{"compound": "activated complex in the gas-phase addition reaction between WO2Cl2 and H2S that gives WO(OH)(SH)Cl2", "system": "singlet pathway", "method": "ωB97X-D3(BJ)", "imaginary-mode wavenumber (magnitude) [cm⁻¹]": 1554, "net charge of the first reactant fragment from Hirshfeld population analysis [e]": -0.10}